Computed values

isolated slab with 5 metal-atom layers built from bulk P42/nmc Hf0.5Zr0.5O2 in the (001) orientation, Miller indices referred to a 3.6 × 3.6 × 5.2 Å cell, alternating Hf and Zr planes, clean surface / r2SCAN on r2SCAN+rVV10 geometries (remark: not checked against measurements; it may have no barrier to the lower form; only metastable) / surface energy (mean of both faces): 1.42 J m-2 / relative energy ΔE referenced to monoclinic P21/c bulk: 567.9 meV per cation / absolute vacuum-level difference between the two surfaces: 0.01 eV
freestanding HfO2 membrane with (001) faces and 6 cation layers, derived from the polar oIII polymorph (Pca2_1), c-axis polarization, 1×2 surface periodicity, positive face gaining and negative face losing 1 O²⁻ per 52 Å² / one-shot HSE06 on r2SCAN+rVV10 orbitals and geometries (remark: not checked against measurements; it may have no barrier to the lower form; only metastable) / surface energy (mean of both faces): 1.88 J m-2 / relative energy ΔE referenced to monoclinic P21/c bulk: 583.0 meV per cation
Pbcn GeO2 (110) slab model (α-PbO2 prototype, 8 cation layers, no substrate), hkl relative to a 4.3 Å × 5.3 Å × 4.8 Å cell, unpassivated / r2SCAN+rVV10 (remark: not checked against measurements) / surface energy (mean of both faces): 1.71 J m-2 / total energy minus that of the bulk rutile (P42/mnm) phase: 317.3 meV per cation / bulk energy difference ΔE (parent crystal minus P42/mnm rutile): 99.7 meV per cation / absolute vacuum-level difference between the two surfaces: 0.00 eV
freestanding ZrO2 membrane with (110) faces and 4 cation layers, derived from the polar oIII polymorph (Pca2_1), polar c axis, bare surfaces / PBEsol on r2SCAN+rVV10 geometries (remark: not checked against measurements; it may have no barrier to the lower form; only metastable) / surface energy (mean of both faces): 1.45 J m-2 / relative energy ΔE referenced to monoclinic P21/c bulk: 893.2 meV per cation / absolute vacuum-level difference between the two surfaces: 0.00 eV
free-standing brookite TiO2(111) slab with 6 cation layers, hkl relative to a 9.2 Å × 5.4 Å × 5.1 Å cell, unpassivated / r2SCAN+rVV10 (remark: not checked against measurements) / surface energy (mean of both faces): 1.22 J m-2 / absolute vacuum-level difference between the two surfaces: 0.01 eV
a free-standing (0001) film of 10 cation layers cut from wurtzite (P63mc) ZnO, 2×2 cell, with 2 × (OH⁻ added on the positive face and H⁺ added on the negative face) per 36 Å² cell / PBEsol on r2SCAN+rVV10 geometries (remark: not checked against measurements) / surface energy (mean of both faces, relative to the crystal and free H2O at 0 K): 0.46 J m-2 / 0 K formation energy E_form relative to wurtzite bulk (P63mc) and H2O(g): 52.0 meV per cation / adsorption energy ΔE_ads of H2O on the bare slab, normalized per pair of surface charges added (negative if stabilizing): -3.021 eV
12-cation-layer α-Al2O3(10-10) slab (corundum, R-3c) in vacuum, hkl in the 4.8 × 4.8 × 13.0 Å cell setting, O → 2 Cl substitution at a coverage of 2 per 62 Å² on each surface / r2SCAN+rVV10 (remark: not checked against measurements) / surface energy (mean of both faces, relative to the crystal and free HCl and H2O at 0 K): 1.64 J m-2 / energy relative to the bulk α (corundum, R-3c) phase and free HCl and H2O at 0 K: 262.6 meV per cation / ΔE per O → 2 Cl exchange vs. the bare slab (HCl in, H2O out, negative if favorable): -1.959 eV / absolute vacuum-level difference between the two surfaces: 0.00 eV
8-cation-layer (10-10) free-standing slab of La2O3 in the hexagonal P-3m1 phase, hkl relative to a 3.9 Å × 3.9 Å × 6.1 Å cell, unpassivated / r2SCAN on r2SCAN+rVV10 geometries (remark: not checked against measurements) / surface energy (mean of both faces): 1.43 J m-2 / film energy relative to the bulk hexagonal (P-3m1) phase: 267.1 meV per cation / absolute vacuum-level difference between the two surfaces: 0.04 eV
10-cation-layer α-Ga2O3(10-10) slab (corundum, R-3c) in vacuum, top and bottom surfaces each with 3 H2O added per 67 Å², Miller indices of the 5.0 × 5.0 × 13.4 Å cell / PBEsol on r2SCAN+rVV10 geometries (remark: the same calculation in r2SCAN+rVV10 missed its lab check) / surface energy (mean of both faces, relative to the crystal and free H2O at 0 K): 0.41 J m-2 / integral adsorption energy per H2O, starting from the uncovered film (negative for exothermic uptake): -1.653 eV
Co (Fm-3m), (5 -1 1) facet, unreconstructed (100) vicinal / RPBE on rescaled PBEsol geometries (remark: not checked against measurements) / surface energy: 2.29 J m-2
W(411) surface (Im-3m), unreconstructed (211) vicinal / PBEsol (remark: not checked against measurements) / surface energy: 4.12 J m-2; vs observed: W (Im-3m): mean surface energy 2.9 J/m² (crystal-vapour)
freestanding (100) film of cubic-phase CeO2 (fluorite, space group Fm-3m) with a thickness of 4 cation layers, zero adsorbate coverage / PBEsol on r2SCAN+rVV10 geometries (remark: not checked against measurements) / surface energy (mean of both faces): 1.61 J m-2 / energy relative to bulk cubic fluorite (Fm-3m): 740.0 meV per cation / absolute vacuum-level difference between the two surfaces: 0.01 eV